Simulation summary

| compound | symmetry | theory | net spin moment [μB per atom] |
|---|---|---|---|
| CrAmI6 | C2/m | r²SCAN+U+rVV10 | 1.12 |